Calculated properties

silicon at a Σ7 (321)[-111] symmetrical tilt grain boundary in body-centered cubic molybdenum, solute coverage of 1.08 nm⁻² | RPBE (remark: the same calculation in r2SCAN missed its lab check) | segregation energy at the most favorable segregation site, referenced to the lowest-energy bulk Mo site (negative means segregation is favorable) -0.91 eV